{"formula": "zinc-blende Si0.5Ge0.5", "case": "fluorine interstitial defect (F_i), an ordered alloy, charge 0, spin 1/2, about Cs symmetry, nucleus: Si with 4 Ge at 2.38 to 2.40 Å, 5.51 Å from the atom with the most spin, mean of 2 alike", "xc": "PBEsol on HSE06 geometries", "remark": "this charge is never the stable one", "net spin on the atom (in its Voronoi cell) [electrons]": 0.022}
{"formula": "Zn/Zr co-substituted wurtzite Al0.75Sc0.25N with cation-site fractions of 8.33% Zn and 8.33% Zr", "case": "fully relaxed Al28Sc12Zr4Zn4N48 supercell, one special quasi-random structure", "xc": "DFT (LDA)", "remark": "not checked against measurements", "lattice constant a [Å]": 3.270, "lattice constant c [Å]": 4.938}
{"formula": "antiparallel bilayer SnSe2 with AbC AcB stacking", "case": "compressed along the stacking direction at 1 GPa, stacking written bottom first, anions in caps", "xc": "DFT (LDA)", "remark": "not checked against measurements", "calculated band gap [eV]": 0.50}
{"formula": "Al(C2H5)2Cp adsorbed on Al/Ni-terminated NiAl(110)", "xc": "r2SCAN+rVV10//rev-vdW-DF2", "remark": "the same calculation in rev-vdW-DF2 missed its lab check; some starts fell apart, so it may be short-lived", "formation energy (against Al(C2H5)2Cp(g)) [eV]": -1.72, "formation energy (against Al(s), CH4(g) and H2(g)) [eV]": 7.95}
{"formula": "cubic BAs", "sg": "F-43m", "case": "N migration by the interstitial mechanism, path: the lowest for long-range travel, charge -1", "xc": "DFT-r2SCAN", "remark": "a rival form or path lies close; not checked against measurements", "migration barrier at a hydrostatic volume change of -1.5% [eV]": 1.440, "migration barrier at a hydrostatic volume change of +1.5% [eV]": 1.415, "migration barrier at -2% biaxial strain in the (001) plane in the most favourable orientation [eV]": 1.430, "migration barrier at +2% biaxial strain in the (001) plane in the most favourable orientation [eV]": 1.399, "migration barrier at -1% strain under uniaxial stress along [110] in the most favourable orientation [eV]": 1.430, "migration barrier at +1% strain under uniaxial stress along [110] in the most favourable orientation [eV]": 1.416}
{"formula": "gas-phase dissociation B(O)Me → BO + CH3", "xc": "r2SCAN-D4//ωB97X-D3(BJ)", "remark": "not checked against measurements", "bond dissociation energy at 0 K [eV]": 4.60}
{"formula": "water-induced Si–O bond rupture facilitated by aqueous HF in the organosilicate low-k model compound Si(OSiH3)2(CH3)-OSiH3", "case": "1 M etchant, +3 explicit H2O, direct reaction, no adduct formed", "xc": "B3LYP-D4/C-PCM", "remark": "this method missed its lab check", "Gibbs energy rise at 25 °C (between the two points that set ωB97M-V's barrier) [kJ/mol]": 109.2}
{"formula": "the product complex of the gas-phase reaction Hf(CH3O)3Cp + HOSiH2OSiH2OH → Hf(OSiH2OSiH2OH)(CH3O)3 + CpH", "case": "singlet; path: direct proton transfer from the second OH; second reactant: a molecular model of a pair of neighbouring silanols; surface modeled: silica", "xc": "ωB97M-V//ωB97X-D3(BJ)", "remark": "not checked against measurements", "enthalpy at 298 K relative to the separated reactants [kJ/mol]": -84.2}